Task: estimate the r2SCAN result for Ag3Cr on SiO2 (remark: a learned potential made the glass).
Answer: effective work function 4.033 eV, work function of the parted electrode 4.056 eV and unrelaxed work of separation 0.501 J/m²

Q: What does r²SCAN with HSE06 band edges give for a HfIr3/4H-SiC(0001) stack (remark: this method failed its lab check)?
A: The electron barrier is 1.28 eV and the hole barrier is 1.86 eV.

Task: estimate the r²SCAN+rVV10 result for a vertical Cu2WS4/MoTe2 heterostructure of monolayers.
Answer: binding energy 14.69 meV/Å², spacing 3.457 Å and interface dipole 0.09 eV

Q: What does r²SCAN+rVV10 with HSE06 band edges give for zircon-structured YVO4(110) with a Bi(0001) overlayer?
A: The electron barrier is 0.39 eV.

Q: What does r²SCAN+rVV10 give for the TaC(100) [Fm-3m]/SrIn2O4(001) [Pnma] interface (remark: this method failed a lab check: work of separation)?
A: The work of separation is 1.75 J/m².

Q: What does r²SCAN+rVV10 with HSE06 band edges give for MoS2(0001) [R3m] on BP(111)B [F-43m]?
A: The valence offset (film less substrate) is -0.45 eV and the conduction offset (film less substrate) is -0.99 eV.

Task: estimate the r²SCAN+rVV10 with HSE06 band edges result for a film of Ho(10-10) [P63/mmc] on Al2O3(100) [C2/m] (remark: this method failed a lab check: a barrier's change between two metals on one substrate; 4f levels left out).
Answer: electron barrier 1.83 eV and hole barrier 4.81 eV

Q: What does r²SCAN+rVV10 with HSE06 band edges give for Si3N4(10-10) [P31c] on Cu2ZnSnSe4(001) [I-4]?
A: The valence offset (film less substrate) is -1.25 eV and the conduction offset (film less substrate) is 4.13 eV.

Task: estimate the r2SCAN result for a TaNi2/AlGaN2(0001) stack.
Answer: interface energy 0.62 J/m²

Q: What does r2SCAN give for a HfSi2/Si(001) stack, with Au segregation?
A: The interface energy is 1.01 J/m².

Q: What does r²SCAN+rVV10 give for C(0001) (graphite type) with a Ru(0001) overlayer?
A: The spacing is 2.22 Å.

Q: What does r²SCAN+rVV10 give for the Tm(10-10) [P63/mmc]/Gd3NbO7(010) [Cmcm] interface (remark: this method failed a lab check: work of separation)?
A: The work of separation is 2.55 J/m².

Q: What does r²SCAN+rVV10 give for the ScNi2(100) [Fd-3m]/Ca4P2O(001) [I4/mmm] interface (remark: this method failed a lab check: work of separation)?
A: The work of separation is 1.89 J/m².

Task: estimate the r²SCAN+rVV10 with HSE06 band edges result for CsPbBr3(100) [Pm-3m] on YF3(010) [Pnma].
Answer: valence offset (film less substrate) 5.38 eV

Q: What does r²SCAN with HSE06 band edges give for a Ru/H-terminated diamond(111) stack (remark: this method failed its lab check)?
A: The electron barrier is 4.67 eV and the hole barrier is 0.62 eV.

Task: estimate the r²SCAN+rVV10 with HSE06 band edges result for orthorhombic perovskite-structured CaTiO3(001) with a TiAl(101) overlayer.
Answer: electron barrier -0.05 eV

Task: estimate the r²SCAN+rVV10 result for Ga2O3(100) (β-gallia type) with an Os(0001) overlayer.
Answer: spacing 2.17 Å

Q: What does r²SCAN+rVV10 give for the YSi2(001) [I41/amd]/Bi2O2Se(112) [I4/mmm] interface (remark: this method failed a lab check: work of separation)?
A: The work of separation is 0.83 J/m².

Q: What does r²SCAN with HSE06 band edges give for a PtGa2/3C-SiC(001) stack (remark: this method failed its lab check)?
A: The electron barrier is 0.85 eV and the hole barrier is 1.37 eV.

Task: estimate the r²SCAN+rVV10 result for the CsO(010) [Immm]/CsAgO(110) [I4/m] interface.
Answer: work of separation 0.33 J/m², shortest distance across 2.71 Å and interface dipole 0.54 eV

Q: What does r²SCAN+rVV10 with HSE06 band edges give for YCrO3(110) [Pnma] on ZnPdF6(01-12) [R-3]?
A: The valence offset (film less substrate) is 1.73 eV and the conduction offset (film less substrate) is 2.26 eV.

Task: estimate the HSE06 with spin–orbit coupling result for InAs0.6875Sb0.3125/Al0.875Ga0.125Sb on InAs(110).
Answer: electron barrier from the first layer into the second 1.143 eV, hole barrier from the first layer into the second 0.098 eV, calculated first layer's gap 0.079 eV and calculated second layer's gap 1.320 eV

Q: What does r²SCAN+rVV10 give for orthorhombic perovskite-structured LaInO3(100) with a Rh(001) overlayer (remark: this method failed a lab check: a work of adhesion's change between two substrates)?
A: The work of separation is 2.09 J/m², the work of adhesion (at most twice the metal's surface energy) is 2.09 J/m² and the contact angle is 109 degrees.

Task: estimate the r2SCAN result for Se substituting for P at the Au(001)/InP(001) interface (sheet concentration of 1.43×10¹⁴ atoms/cm²) (remark: the reference site may not be converged; a lone dopant may differ; an idealized interface; this method failed its lab check on Si and Ge).
Answer: segregation energy (from the interior of InP) -0.81 eV